DFT results

According to MACE-MPA-0+D3(BJ) (machine-learned potential), a neutral V_Y center in LaYAl2O6 [R32] (pure-element reservoirs, 40-atom supercell) has a defect formation energy of 11.84 eV.
At the PBEsol level, a neutral Al_Re center in Re2Al [I4/mmm] (in the aluminum-rich limit, using a cell of 27 atoms) shows a defect formation energy of 1.04 eV.
According to PET-OMat-S (machine-learned potential), a neutral Zr_i center in ordered ZrS1.5Se0.5 [P3m1] (pure-element reservoirs, 24-atom supercell) (remark: doubtful: it includes the strain energy of another functional's geometry) has a defect formation energy of -3.88 eV.
According to PBE+D3(BJ), a neutral H_i center in zirconium ditelluride [P-3m1] (in the tellurium-rich limit, using a cell of 27 atoms) has a defect formation energy of 0.37 eV.
According to PBE, a neutral V_Zn center (site 1 of 2) in CdZn2S3 [P3m1] (pure-element reservoirs, 24-atom supercell) has a defect formation energy of 3.97 eV.
At the LDA level, a neutral Mo_Zr center (site 2 of 2) in ZrMoS3Te [P3m1] (pure-element reservoirs, 36-atom supercell) (remark: doubtful: it includes the strain energy of another functional's geometry) shows a defect formation energy of 2.17 eV.
According to PET-OMAD-S (machine-learned potential), a neutral V_Si center (next to 2 Si, 3 Ti and 4 Zr) in ordered Zr0.5Ti0.5Si [Pmn2_1] (pure-element reservoirs, 32-atom supercell) has a defect formation energy of 2.55 eV.
At the PBE level, a neutral Ga-on-As antisite (site 3 of 3) in Ga6PAs3Sb2 [P1] (24-atom cell, from the pure elements) (remark: doubtful) shows a defect formation energy of 1.19 eV.
At the PBE level, a neutral Zr vacancy in monoclinic ZrO2 [P21/c] (24-atom cell, O-rich) (remark: doubtful: it includes the strain energy of another functional's geometry) shows a defect formation energy of 5.90 eV.
According to PET-MAD-S 1.6 (machine-learned potential), a neutral V_Se center (site 5 of 6) in ordered In0.5Ga0.5AlSe3 [P1] (pure-element reservoirs, 30-atom supercell) has a defect formation energy of 4.03 eV.
At the PBE level, a neutral Bi-on-Co antisite in ZrCoBi [F-43m] (24-atom cell, from the pure elements) (remark: doubtful) shows a defect formation energy of 6.71 eV.
At the PET-OMat-S+D3(BJ) (machine-learned potential) level, a neutral In_Al center (site 3 of 3) in ordered In0.25Al0.75As [R3m] (pure-element reservoirs, 32-atom supercell) shows a defect formation energy of 0.54 eV.
According to PBE, a neutral Li interstitial in CdInGaSe4 [I-4] (35-atom cell, from the pure elements) has a defect formation energy of -0.97 eV.
According to PET-OMat-S+D3(BJ) (machine-learned potential), a neutral V_Zn center (site 3 of 3) in ordered Mg0.125Cd0.375Zn0.5O [Cm] (pure-element reservoirs, 32-atom supercell) has a defect formation energy of 5.67 eV.
At the revTPSS level, a neutral V_O center (site 1 of 2) in byströmite (magnesium antimonate) (pure-element reservoirs, 36-atom supercell) (remark: doubtful: it includes the strain energy of another functional's geometry) shows a defect formation energy of 3.77 eV.
According to PBEsol, a neutral W_Mo center (next to 4 Mo and 4 W) in ordered W0.5Mo0.5 [C2/m] (in the molybdenum-rich limit, using a cell of 24 atoms) has a defect formation energy of 0.00 eV.
According to PBE, a neutral W_Zr center in ordered Hf0.5Zr0.5W2 [F-43m] (pure-element reservoirs, 24-atom supercell) has a defect formation energy of 1.60 eV.
According to PBEsol, a neutral V_Ni center in cubic Laves phase ScNi2 (in the nickel-rich limit, using a cell of 24 atoms) has a defect formation energy of 2.30 eV.
At the PET-OMat-S (machine-learned potential) level, a neutral Si_i center in ordered Si0.5Ge0.5 [Cm] (in the silicon-rich limit, using a cell of 36 atoms) shows a defect formation energy of 3.35 eV.
According to PBEsol, a neutral V_Ca center in CaCu5 [P6/mmm] (in the calcium-rich limit, using a cell of 36 atoms) has a defect formation energy of 2.72 eV.
According to PBE+D3(BJ), a neutral Ga_In center in ordered In0.5Ga0.5P0.5As0.5 [R3m] (pure-element reservoirs, 28-atom supercell) (remark: doubtful: it includes the strain energy of another functional's geometry) has a defect formation energy of -0.25 eV.
At the PET-OMat-S (machine-learned potential) level, a neutral V_Ba center in Ba2LaCu2TaO8 [P4/mmm] (pure-element reservoirs, 28-atom supercell) shows a defect formation energy of 7.14 eV.
According to PBE, a neutral C interstitial in WMo3N2 [Pmm2] (24-atom cell, from the pure elements) (remark: doubtful: it includes the strain energy of another functional's geometry) has a defect formation energy of 1.12 eV.
According to PET-OMat-S (machine-learned potential), a neutral C-on-Si antisite (next to 1 C) in CSi3 [P3m1] (36-atom cell, C-rich) has a defect formation energy of 0.23 eV.
At the PBEsol level, a neutral V_Ga center (site 1 of 2) in ordered In0.25Ga0.5Al0.25P [Cm] (pure-element reservoirs, 32-atom supercell) shows a defect formation energy of 3.99 eV.
According to PBE, a neutral Si_Ge center in ordered Ge0.2Si0.8C [I-4m2] (pure-element reservoirs, 50-atom supercell) has a defect formation energy of -1.34 eV.
At the PBE level, a neutral V_Al center (next to 3 As and 1 Sb) in Al3PAsSb [P3m1] (pure-element reservoirs, 24-atom supercell) (remark: doubtful: it includes the strain energy of another functional's geometry) shows a defect formation energy of 2.78 eV.
At the PBEsol level, a neutral V_Si center (site 4 of 4) in ordered Sn0.2Si0.8C [R3m] (pure-element reservoirs, 40-atom supercell) shows a defect formation energy of 7.01 eV.
According to PBE+D3(BJ), a neutral Sb_Te center (3-fold site) in Sb2SeTe2 [R3m] (pure-element reservoirs, 35-atom supercell) (remark: doubtful) has a defect formation energy of 0.46 eV.
According to PBE, a neutral V_Y center (site 1 of 2) in ordered YSc1.5In0.5N3 [Cm] (pure-element reservoirs, 24-atom supercell) has a defect formation energy of 8.37 eV.
At the PBEsol level, a neutral Cu-on-P antisite in MgCuP [Pnma] (24-atom cell, from the pure elements) shows a defect formation energy of 1.88 eV.
According to AM05, a neutral Ge-on-W antisite in WGeSi [I4mm] (27-atom cell, from the pure elements) (remark: doubtful: it includes the strain energy of another functional's geometry) has a defect formation energy of 3.98 eV.